{"compound": "Ca5 P8", "space_group": "No. 12", "method": "r2SCAN meta-GGA", "formation energy [eV/atom]": -1.1}
{"compound": "trigonal KLiSO4", "method": "r2SCAN+rVV10", "formation energy [eV/atom]": -2.1}
{"compound": "N1 O1 S2 Y3", "space_group": "No. 12", "method": "r2SCAN meta-GGA", "formation energy [eV/atom]": -2.7}
{"compound": "FeBeB", "space_group": "Pnma", "method": "r2SCAN meta-GGA", "formation energy [eV/atom]": -0.3}
{"compound": "Ag1 As1 Na2", "space_group": "No. 63", "method": "r2SCAN meta-GGA", "formation energy [eV/atom]": -0.5}
{"compound": "Ag2 Cd1 O4 Si1", "space_group": "No. 82", "method": "HSE06 hybrid DFT", "formation energy [eV/atom]": -1.3}
{"compound": "Al5 Ni2 Zr1", "space_group": "No. 139", "method": "r2SCAN meta-GGA", "formation energy [eV/atom]": -0.6}
{"compound": "alpha-Zr", "method": "r2SCAN meta-GGA", "formation energy [eV/atom]": 0.0}